- gas-phase dissociation MgH(NEtMe)⁻ → MgH⁻ + NEtMe: ωB97M-V//ωB97X-D3(BJ) (remark: not checked against measurements) energy change on dissociation at 0 K 2.23 eV
- Si(100)-(2×1) with one OH and one H coadsorbed on each dimer in a non-alternating arrangement along the row, C atom (in CO; bonded to O, and to 2 Si of the surface) of reacted CO (inserted into a surface Si-Si bond), coverage 0.85 per nm²: r²SCAN ΔSCF on r²SCAN+rVV10 geometries (remark: not checked against measurements; other products may be lower; less sure, as electrons probably drifted into a level that the hole pulls down) E_B(C 1s) − E_B(C 1s, C bonded to O in CO gas) -6.57 eV, final-state contribution to the C 1s core-level shift relative to C bonded to O in gas-phase CO -5.72 eV
- InAs (F-43m) with Ge on 1.56% of the As sites (2.8×10²⁰ cm⁻³), periodic array of neutral dopants, at the undoped r2SCAN+rVV10 lattice, no spin-orbit coupling: r2SCAN (remark: the same calculation in HSE06 missed its lab check) calculated bandgap shift upon doping, measured between the host-like band edges -0.035 eV
- isolated system of one neutral technetium atom and one neutral mercury atom, lowest electronic state found, classical scattering by the repulsive part of the potential, Hg striking Tc at rest, by laboratory energy: scalar-relativistic r²SCAN (remark: not checked against measurements) S_n at 305 eV 735 eV Å², S_n at 915 eV 1420 eV Å², S_n at 3049 eV 2760 eV Å², S_n at 9146 eV 4660 eV Å²